Simulation summary

At the DFT (r2SCAN) level, an O atom (bonded to 4 In; 3.62 Å from the defect) at interstitial H (charge -1; as a hydroxyl; nearest metals Zn at 2.6 Å, In at 2.6 Å, In at 2.7 Å, In at 2.8 Å and In at 2.8 Å) in a-In-Zn-O (cation ratio In:Zn = 5:1) (remark: such values missed their lab check; a learned potential made the glass; it may ionize in a larger cell; metals trap two of the electrons, and in HSE06 such forms are almost never as stable as charge +1; includes a lasting rearrangement of the glass) shows a C_Q(¹⁷O) of 2.08 MHz and a quadrupole asymmetry parameter η of 0.66. According to LAK on r2SCAN geometries, an O atom (bonded to 4 In; to 3 In without the defect; 3.27 Å from the defect) at an O vacancy (charge 0; the missing O was bonded to 2 In and 1 Ga; nearest metals In at 1.7 Å, Ga at 1.8 Å, In at 2.6 Å, Zn at 3.7 Å and Ga at 3.8 Å) in a-In–Ga–Zn–O with cation ratio In:Ga:Zn = 10:1:1 (remark: such values missed their lab check; a learned potential made the glass) has a C_Q(¹⁷O) of 5.27 MHz. At the LAK on r2SCAN geometries level, an O atom (bonded to 1 In, 1 Ga and 1 Zn at 1.82 to 2.13 Å) in a-In–Ga–Zn–O with cation ratio In:Ga:Zn = 2:1:3 (melt-quench model no. 5, without defects) (remark: such values missed their lab check; a learned potential made the glass) shows a C_Q(¹⁷O) of 4.14 MHz. According to HSE06 on r2SCAN geometries, an O atom (bonded to 1 In, 2 Ga and 1 Zn; 2.39 Å from the defect) at an O vacancy holding two H (charge +2; as one H on metal and a hydroxyl; the missing O was bonded to 1 In, 1 Ga and 1 Zn; nearest metals Ga at 2.1 Å, Zn at 2.2 Å, In at 2.7 Å, Ga at 2.8 Å and Zn at 3.1 Å) in a-In–Ga–Zn–O with cation ratio In:Ga:Zn = 1:4:1 (remark: such values missed their lab check; a learned potential made the glass) has a C_Q(¹⁷O) of 1.56 MHz. According to HSE06 on r2SCAN geometries, an O atom (bonded to 2 Ga and 1 Zn; to 3 Ga and 1 Zn without the defect; 3.12 Å from the defect) at interstitial H (charge +1; as a hydroxyl; nearest metals Ga at 2.4 Å, Ga at 2.5 Å, Ga at 2.7 Å, Ga at 3.1 Å and Ga at 3.4 Å) in a-Ga-Zn-O (cation ratio Ga:Zn = 5:1) (remark: such values missed their lab check; a learned potential made the glass; includes a lasting rearrangement of the glass) has a C_Q(¹⁷O) of 5.21 MHz. At the HSE06 on r2SCAN geometries level, an O atom (bonded to 2 Ga and 2 Zn; 2.36 Å from the defect) at an O vacancy (charge +2; the missing O was bonded to 1 Ga and 2 Zn; nearest metals Zn at 1.9 Å, Ga at 2.4 Å, Zn at 2.4 Å, Ga at 2.7 Å and Zn at 2.8 Å) in a-Ga-Zn-O (cation ratio Ga:Zn = 1:1) (remark: such values missed their lab check; a learned potential made the glass) shows a C_Q(¹⁷O) of -3.00 MHz. According to LAK on r2SCAN geometries, an O atom (bonded to 4 Zn at 1.94 to 2.10 Å) in a-In-Zn-O (cation ratio In:Zn = 1:3) (melt-quench model no. 6, without defects) (remark: such values missed their lab check; a learned potential made the glass) has a C_Q(¹⁷O) of 2.18 MHz. According to DFT (r2SCAN), an O atom (bonded to 3 In and 1 Ga; 2.90 Å from the defect) at an O vacancy with one H 3.4 Å away (charge -1; as H on metal; the missing O was bonded to 3 In and 1 Zn; the metals nearest to the vacant site are Ga at 1.6 Å, In at 1.7 Å, In at 2.4 Å, Zn at 3.0 Å and In at 3.6 Å) in amorphous In-Ga-Zn oxide (In:Ga:Zn = 2:1:1) (remark: such values missed their lab check; a learned potential made the glass; metals trap two of the electrons, and in HSE06 such forms are almost never as stable as charge +1) has a C_Q(¹⁷O) of 2.54 MHz and a quadrupole asymmetry parameter η of 0.49. At the DFT (r2SCAN) level, an O atom (bonded to 1 In, 2 Ga and 1 Zn; 3.00 Å from the defect) at interstitial H (charge -1; as a hydroxyl; nearest metals Zn at 2.2 Å, In at 2.4 Å, In at 2.6 Å, In at 2.8 Å and Ga at 3.3 Å) in a-In–Ga–Zn–O with cation ratio In:Ga:Zn = 2:3:1 (remark: such values missed their lab check; a learned potential made the glass; metals trap two of the electrons, and in HSE06 such forms are almost never as stable as charge +1) shows a C_Q(¹⁷O) of 6.54 MHz and a quadrupole asymmetry parameter η of 0.50. According to LAK on r2SCAN geometries, an O atom (bonded to 1 In and 3 Zn; 3.36 Å from the defect) at interstitial H (charge +1; as a hydroxyl; nearest metals Zn at 2.4 Å, Zn at 2.5 Å, Zn at 2.5 Å, In at 2.8 Å and Zn at 2.9 Å) in amorphous In-Zn oxide (In:Zn = 2:1) (remark: such values missed their lab check; a learned potential made the glass) has a C_Q(¹⁷O) of -1.40 MHz. At the LAK on r2SCAN geometries level, an O atom (bonded to 3 In and 1 Ga; 3.93 Å from the defect) at an O vacancy (charge 0; the missing O was bonded to 3 In; nearest metals In at 1.7 Å, In at 2.0 Å, In at 2.2 Å, In at 3.2 Å and In at 3.3 Å) in a-In-Ga-O (cation ratio In:Ga = 2:1) (remark: such values missed their lab check; a learned potential made the glass) shows a C_Q(¹⁷O) of -3.02 MHz. According to HSE06 on r2SCAN geometries, an O atom (bonded to 1 In and 2 Ga; 3.99 Å from the defect) at an O vacancy holding one H (charge +1; as H on metal; the missing O was bonded to 2 In and 2 Ga; nearest metals Ga at 1.9 Å, In at 2.1 Å, In at 2.3 Å, Ga at 2.5 Å and Ga at 3.7 Å) in a-In-Ga-O (cation ratio In:Ga = 1:2) (remark: such values missed their lab check; a learned potential made the glass; the structure isn't a minimum in HSE06) has a C_Q(¹⁷O) of 6.29 MHz.